DFT results

We ran LDA on CsBr2 in C2/m and found that its volume per atom is 38.9 Å³/atom.
We ran PBEsol on Gd4O4SeS in C2/m, No. 12 and found that its effective mass of electrons is 1.53 m₀.
We ran LC-ωPBE on Zn3Se2Te in C222 and found that its calculated minimum direct band gap is 6.503 eV.
We ran PET-OMat-S (machine-learned potential) on Ta4MnCo in I422, No. 97 and found that its Voigt–Reuss–Hill shear modulus is 54.21 GPa, its Young's modulus (Voigt–Reuss–Hill average) is 149.6 GPa, its elastic stiffness constant C11 is 284.8 GPa, its elastic stiffness constant C12 is 187.0 GPa, its elastic stiffness constant C13 is 170.7 GPa and its elastic stiffness constant C33 is 246.2 GPa.
We ran HISS on Ag2Si in R-3m, No. 166 and found that its volume per atom is 17.5 Å³/atom.
When ordered Hf0.5Ti0.5O2 in I4_1md, No. 109 (under uniaxial strain of +3.6% in the [001] direction, other dimensions fixed) is calculated with DD-PBE0+SOC, the calculated E_gap is 3.93 eV. When Hf0.5Ti0.5O2 (orthorhombic, Pbcn) is measured, the optical gap is 3.42 eV (film, as deposited, indirect allowed transition, XPS Hf:Ti 0.48:0.52, optical absorption).
We ran HSEsol on Ta2PtAl3 in R-3m and found that its electronic DOS in a window of about ±0.2 eV centered on the Fermi energy is 0.336 states/eV per atom.
When TiPtCu4 in F-43m, No. 216 is calculated with SG4, the ΔHf is -0.28 eV atom⁻¹.
When Ti2Ag in I4/mmm, No. 139 (uniaxial strain ∥ [001]: -1%) is calculated with SevenNet-l3i5 (machine-learned potential), the lowest zone-center optical phonon frequency (negative if imaginary) is 107.5 1/cm.
We ran PET-MAD-S 1.6 (machine-learned potential) on Y2NbVO8 in I-4, No. 82 and found that its bulk modulus B0 is 142 GPa.
When CdTiBr6 in R-3, No. 148 is calculated with r2SCAN, the ΔHf is -1.30 eV atom⁻¹.
When BaSrAl4S4Se4 in C222, No. 21 (at a pressure of 4 GPa) is calculated with HSE06, the calculated E_gap is 4.34 eV.
We ran OFR2 on SrIn2 in P4/nmm and found that its calculated E_gap is 0.00 eV.
When Mg2Hf3Cu in P4/mmm, No. 123 is calculated with HSE06, the calculated E_gap is 0.00 eV.
We ran BLYP on 2H-gallium phosphide (remark: doubtful) and found that its mean electronic dielectric constant ε∞ is 10.82 and its long-wavelength refractive index n∞ averaged over polarisation directions is 3.290. When GaP (F-43m) is measured, the refractive index is 3.31 (typical value). When GaP (zincblende, F-43m) is measured, the electronic permittivity is 9.11 (300 K, derived from refractive index data).
When RbCsTe in P4/nmm, No. 129 is calculated with PBEsol, the elastic stiffness constant C13 is 7.54 GPa, the elastic stiffness constant C33 is 28.13 GPa, the elastic stiffness constant C44 is 4.00 GPa, the Poisson's ratio νH in the Hill approximation is 0.298, the polycrystalline longitudinal sound velocity is 2.081 km s⁻¹ and the transverse wave speed cT in a polycrystalline solid is 1.115 km s⁻¹.
We ran PBEsol on ZrTi2Pt3Si3 in P3m1, No. 156 (-1% biaxial strain parallel to (0001)) and found that its volume per atom is 17.1 Å³/atom.
We ran PBEsol on LaNiBi in F-43m and found that its lowest zone-center optical phonon frequency (negative if imaginary) is 119.4 1/cm and its birefringence n∥ − n⊥ relative to the optic axis is 0.000.
When ordered Ga0.5Al0.5P in R3m, No. 160 is calculated with PET-OMAD-S (machine-learned potential), the elastic stiffness constant C44 is 32.61 GPa, the Poisson's ratio νH in the Hill approximation is 0.276, the hardness (Vickers, empirical estimate) is 5.924 GPa, the polycrystalline longitudinal sound velocity is 6.276 km s⁻¹, the transverse wave speed cT in a polycrystalline solid is 3.493 km s⁻¹ and the Debye temperature (elastic) is 423.2 K.
When ordered Ga0.2Al0.8N in Imm2, No. 44 is calculated with r2SCAN+D3(BJ)-ATM, the static k value is 8.3.
We ran HSE06 on CaSn2 in Cmcm, No. 63 (remark: doubtful) and found that its electronic DOS in a window of about ±0.2 eV centered on the Fermi energy is 0.509 states/eV per atom.
We ran MACE-MPA-0 (machine-learned potential) on Li2MgZnH6 in R3, No. 146 and found that its volume per atom is 9.4 Å³/atom.
We ran PBEsol on Cu2STe in P-4m2 (+0.8% biaxial strain in the (100) plane) and found that its electronic DOS in a window of about ±0.2 eV centered on the Fermi energy is 0.611 states/eV per atom, its average vF is 4.775 10⁵ m/s, its directionally averaged bare plasma frequency is 4.814 eV, its ρ0λ averaged over transport directions is 12.69 10⁻¹⁶ Ω m², its strain energy is 0.813 meV per atom and its mean in-plane normal stress in the tension-positive convention is 0.676 GPa.
We ran MACE-MPA-0 (machine-learned potential) on Ga2In2AsSb3 in R3m, No. 160 and found that its ΔHf is -0.13 eV atom⁻¹.
When AgNiP in P4/nmm, No. 129 is calculated with LDA, the electronic DOS in a window of about ±0.2 eV centered on the Fermi energy is 0.702 states/eV per atom.
When SrYGa4 in I-4m2, No. 119 is calculated with r2SCAN, the electronic DOS in a window of about ±0.2 eV centered on the Fermi energy is 0.524 states/eV per atom.
When CdGa4P4Se in R3m, No. 160 is calculated with PET-OMAD-S (machine-learned potential), the Voigt–Reuss–Hill shear modulus is 38.60 GPa, the Young's modulus (Voigt–Reuss–Hill average) is 98.25 GPa, the elastic stiffness constant C11 is 128.7 GPa, the elastic stiffness constant C12 is 45.43 GPa, the elastic stiffness constant C13 is 37.20 GPa and the elastic stiffness constant C33 is 151.7 GPa.
We ran HSE06 on Ir2CuPtAl4 in C222, No. 21 and found that its polycrystalline longitudinal sound velocity is 5.438 km s⁻¹, its transverse wave speed cT in a polycrystalline solid is 2.958 km s⁻¹ and its Debye temperature (elastic) is 410.5 K.
We ran PET-OMat-S (machine-learned potential) on Ga4Al2N4SbP in Cm, No. 8 and found that its bulk modulus B0 is 110 GPa.
We ran r2SCAN on NaGaGeSeS3 in P1, No. 1 and found that its calculated minimum direct band gap is 3.035 eV.
When Bi2Ga2AlSb5 in R3m, No. 160 is calculated with r2SCAN, the density is 5.751 g/cc, the nearest-neighbor distance averaged over all atoms is 2.734 Å, the lattice constant a is 4.367 Å, the c is 62.59 Å and the mean distance d_avg of the 4 nearest atoms from the Bi site is 3.110 Å.
We ran v2-sregTM on NbCo3Al2 in P4/mmm, No. 123 and found that its electronic DOS in a window of about ±0.2 eV centered on the Fermi energy is 0.489 states/eV per atom.